tetragonal AsNi5Si in P4/mmm, under uniaxial strain of -0.5% in the [001] direction by HSE06 -> lowest optical phonon frequency at Γ (imaginary shown as negative) 142.8 cm⁻¹
rhombohedral Ir4P4STe3 in R3, (0001)-plane biaxial strain: -3% by HISS -> lowest optical phonon frequency at Γ (imaginary shown as negative) 126.1 cm⁻¹
half-Heusler AsCoTi, P = 8 GPa by PBEsol -> lowest optical phonon frequency at Γ (imaginary shown as negative) 277.5 cm⁻¹
tetragonal In2N4ScY in P4mm, (001)-plane biaxial strain: +2% by PBEsol -> lowest optical phonon frequency at Γ (imaginary shown as negative) -79.09 cm⁻¹
orthorhombic GeSi2 in Fddd by PBEsol -> lowest optical phonon frequency at Γ (imaginary shown as negative) -83.25 cm⁻¹
tetragonal BeTe5Zn4 in I-4m2 by PET-MAD-S 1.6 (machine-learned potential) -> lowest optical phonon frequency at Γ (imaginary shown as negative) 45.90 cm⁻¹, average κL at 300 K 17.73 W m⁻¹ K⁻¹, in-plane (⊥ c) lattice thermal conductivity at 300 K 19.86 W m⁻¹ K⁻¹, Tr(κL)/3 at 300 K with zero isotopic mass variance 18.49 W m⁻¹ K⁻¹
tetragonal K2MgP2Sr in P-4m2 by PET-MAD-S 1.6 (machine-learned potential) -> lowest optical phonon frequency at Γ (imaginary shown as negative) 64.67 cm⁻¹
RuAl5 in I4/mcm by PBEsol -> lowest optical phonon frequency at Γ (imaginary shown as negative) 134.5 cm⁻¹, phonon-induced electrical resistivity parallel to the basal plane at 300 K 40.07 μΩ cm, c-axis electron-phonon resistivity at 300 K 46.53 μΩ cm, electron-phonon coupling parameter 0.468, electron mean free path at 300 K 4.682 nm
PdRhIn2 in Fm-3m by BEEF-vdW -> lowest optical phonon frequency at Γ (imaginary shown as negative) 97.00 cm⁻¹
hexagonal BaGa2O4 in P6322 by PBEsol -> lowest optical phonon frequency at Γ (imaginary shown as negative) -94.25 cm⁻¹, average high-frequency dielectric constant 3.499, long-wavelength index of refraction (isotropic average) 1.871, linear birefringence (e-ray index minus o-ray index) -0.017
monoclinic Br3ClH3I2Li3 in Cm, +1% biaxial (001) strain at constant perpendicular cell length by r2SCAN -> lowest optical phonon frequency at Γ (imaginary shown as negative) 29.69 cm⁻¹, average high-frequency dielectric constant 2.772, long-wavelength index of refraction (isotropic average) 1.665
BaRuAs in P4/nmm by PBEsol -> lowest optical phonon frequency at Γ (imaginary shown as negative) 64.77 cm⁻¹